surface reaction Mo(NH$_{3}$)Br$_{3}$(ads) → Mo(HBr)(NH$_{2}$)Br$_{2}$(ads) on Mo/N-terminated β-Mo$_{2}$N(001) by r2SCAN+rVV10//rev-vdW-DF2 (remark: this method puts whole depositions too far uphill; may include the slab's own magnetism) → Δ$_{r}$E for separately adsorbed species 1.60 eV
SiH$_{3}$CH$_{3}$ adsorbed on Ru/Si-terminated CsCl-type RuSi(110) by optB88-vdW//rev-vdW-DF2 (remark: the same calculation in rev-vdW-DF2 missed its lab check on binding energies) → harmonic free energy of adsorption at 10 Pa and 200 °C -0.27 eV, harmonic free energy of adsorption at 10 Pa and 300 °C -0.03 eV, harmonic free energy of adsorption at 10 Pa and 400 °C 0.22 eV
adsorbate-free Cu(111), band of the in-plane vibration of H bonded to three Cu (the higher in wavenumber of 2 such; one mode per cell) at the reacting site after the step aniline → NHPh* + H* (aniline dissociates at a bond to H), computational cell 0.9 nm² in area by rev-vdW-DF2 (remark: such values missed their lab check in r2SCAN+rVV10; the product may have lower forms) → wave number (harmonic) 820 cm⁻¹
cubic ZrN, S$_\text{N}$ by DFT (r2SCAN) (remark: not checked against measurements) → isotropic elastic dipole (positive for lattice expansion) 18.6 eV
ZnO (wurtzite), Na content 4.17% and Al content 4.17% of cation sites, fully relaxed, single Zn$_{44}$Na$_{2}$Al$_{2}$O$_{48}$ SQS by DFT (LDA) (remark: not checked against measurements) → clamped static relative permittivity perpendicular to the c axis 9.00, static dielectric tensor component ε$_{33}$ at fixed strain 9.80
an O vacancy near the interface of amorphous Al2O3 on amorphous In3GaZn2O8, 2.2 Å into the amorphous Al2O3 from interface 1 by HISS (remark: one site in one model; a metastable level in HSE06; the same calculation in HSE06 missed its lab check) → +1/0 trap level above the valence band edge of amorphous In$_{3}$GaZn$_{2}$O$_{8}$ 3.19 eV
gas-phase ion-pair formation e⁻ + InMe(NH2) → In(NH2)⁺ + CH3⁻ + e⁻ by PBE0-D3(BJ)//ωB97X-D3(BJ) (remark: not checked against measurements) → thermochemical onset at 0 K 8.70 eV
zircon-type ZrSiO$_{4}$, H$_\text{i}$, charge -1, atom: Si with 1 H at 1.61 Å and 4 O at 1.66 to 1.71 Å, 1.6 Å from the defect by HSE06 ΔSCF on r2SCAN geometries (remark: such values missed their lab check; the frozen core may make Si's shifts 10 to 20% too large) → Si 2p core-level shift (CLS) referenced to the ideal bulk crystal -0.60 eV
Mo (Im-3m, cubic), free-standing [100] NW (diameter 1.26 nm), 25 atoms per unit cell by RPBE on rescaled r2SCAN geometries (remark: this method missed its lab check on elements' work functions) → WF 4.02 eV
layered hexagonal (held flat) GaN with In on 33.3% of the cation sites, clamped to the wurtzite phase's (0001) plane at +3% biaxial strain, one quasi-random Ga32In16N48 cell by DFT-PBEsol (remark: not checked against measurements) → lattice parameter a 3.398 Å, c-axis length 4.958 Å
Si(001)-(2×1)-Cl surface, reaction H(g) + Cl* → HCl(g) (abstraction by a radical) at a surface Si atom, slab model with a 2.36 nm² lateral cell by r2SCAN+rVV10 (remark: not checked against measurements) → adsorption energy of the reactant before it reacts (negative values mean binding) -0.07 eV, reaction energy from separated reactants to separated products -0.37 eV, reaction energy from separated reactants to adsorbed products, before desorption -0.55 eV, product desorption energy 0.18 eV
a-TiO$_{2}$ (4.1 OH/nm²), reaction O-H* + MoCl5 → O-MoCl4* + HCl at a full inhibitor layer of aniline (bound by aniline + OH* → C6H6N* + H2O; 2.7 per nm²), less one molecule per cell,, 1.46 nm² of surface per supercell by r2SCAN+rVV10 (remark: not checked against measurements; one patch of a glass that a learned potential made) → reaction energy from the separated reactants to the separated products -0.62 eV
a-InGaZnO (In:Ga:Zn = 2:1:3), O atom (of a hydroxyl; neighbours Zn at 1.98 Å (which has 4 O), In at 2.17 Å (4 O), In at 2.21 Å (6 O); H at 1.012 Å; 1.01 Å from the defect) at interstitial H (charge -1; as a hydroxyl; nearest metals Zn at 2.4 Å, Ga at 2.5 Å, In at 2.7 Å, In at 2.7 Å and In at 2.7 Å) by r2SCAN ΔSCF (remark: a learned potential made the glass; metals trap two of the electrons, and in HSE06 such forms are almost never as stable as charge +1; includes a lasting rearrangement of the glass; without the cell's charged background, about 0.2 eV higher per unit of positive charge) → O 1s BE shift vs. mean O BE of the defect-free film 0.82 eV
process e⁻ + Ni(CO)$_{3}$(PH$_{3}$) → Ni(CO)$_{3}$⁻ + PH$_{3}$ (DEA, gas phase) by ωB97M-V//ωB97X-D3(BJ) (remark: not checked against measurements; the double hybrid and the other functionals disagree) → thermochemical onset at 0 K -0.03 eV
amorphous InGaZnO$_{4}$ with a low mass density of 5.24 g cm⁻³, O atom (bonded to 1 In, 1 Ga and 1 Zn at 1.79 to 2.15 Å), defect-free, melt-quenched sample 6 by r2SCAN with semicore states (remark: such values missed their lab check; a learned potential made the glass) → ¹⁷O C_Q 3.96 MHz
La$_{3}$TiSb$_{5}$ (P6$_{3}$/mcm, hexagonal), r2SCAN lattice parameters and atomic positions by r2SCAN + Boltzmann transport with a constant mean free path (remark: not checked against measurements; without dispersion, so weakly bound layers or chains may lie too far apart) → transverse orbital magnetoresistance Δρ/ρ at Bλ = 100 T nm (averaged over three axes) 3.3 %, transverse orbital magnetoresistance Δρ/ρ at Bλ = 1000 T nm (averaged over three axes) 54 %, longitudinal orbital MR ratio [ρ(B) − ρ(0)]/ρ(0) at Bℓ = 100 T nm, three-axis mean 2.2 %, longitudinal orbital MR ratio [ρ(B) − ρ(0)]/ρ(0) at Bℓ = 1000 T nm, three-axis mean 30 %
gas-phase reaction Zr(SiMe3)4 → Zr(SiMe3)3 + SiMe3 by r2SCAN-D4//PBE0-D3(BJ) (remark: not checked against measurements) → BDE_298 219.7 kJ mol⁻¹
reaction GaH(AsH$_{3}$)(g) + e⁻ → GaH(g) + AsH$_{3}$⁺(g) + 2e⁻ by ωB97M-V//ωB97X-D3(BJ) (remark: not checked against measurements) → thermochemical onset at 0 K 9.86 eV
Pt$_{2}$Si (I4/mmm, tetragonal), brittle cleavage parallel to the (100) crystallographic plane, platinum and silicon in the top layer of each fracture surface, split between planes spaced 1.97 Å apart by DFT (r2SCAN) (remark: not checked against measurements) → relaxed work of separation W$_{sep}$ in the 1×1 surface cell (both surfaces combined) 3.37 J m-2, rigid W$_{sep}$ (both faces together, unrelaxed) 3.60 J m-2, maximum traction under rigid separation 29.6 GPa, critical opening δ$_{c}$ at peak cohesive stress 0.45 Å, rigid separation energy per cut bond 0.66 eV
gaseous GaBr2I⁺, doublet, cation of: dibromoiodogallium by ωB97X-D3(BJ) → maximum Hirshfeld spin population ρ$_{s}$(Br) 0.30, Hirshfeld spin population on the I atom 0.70
gaseous PtF2, name: platinum difluoride by ωB97X-D3(BJ) → ZPE correction 0.106 eV
Sn_Rh substitutional defect 0.5 Å beneath the Si-terminated MnP-type RhSi(011) surface, Sn relaxes to an off-site position, axes chosen so that b < a < c by RPBE on rescaled rev-vdW-DF2 geometries (remark: the same calculation in rev-vdW-DF2 missed its lab check on pure metals; reference state: a whole plane shifted sideways, so it may depend on the slab's size) → segregation energy ΔE$_{seg}$ referenced to a like site 3.3 Å beneath the surface (negative values favour this site) -1.58 eV
the reaction CCCC* → 2 C2* on Al/Rh-terminated RhAl(110) by rev-vdW-DF2 → transition-state C–C bond length for the bond being broken 2.01 Å, ν‡ (magnitude of the imaginary frequency, fixed slab) 274 cm⁻¹, net QTAIM charge on the adsorbate in the transition state -2.67 e, zero-point energy correction to the forward activation energy -0.05 eV
Ga DB (Sb_2O back-bonded) near Al$_{2}$O$_{3}$/GaSb(001) with Ga termination, 0.0 Å below interface 1 on the GaSb side, top Al$_{2}$O$_{3}$/cation-terminated GaSb(001) interface by hybrid DFT (HSE06) (remark: one site in one model; shallow levels aren't counted) → thermodynamically stable charge state for E$_{F}$ at the GaSb valence band maximum 1 e, stable defect charge state at E$_{F}$ = E$_{C}$ of GaSb -1 e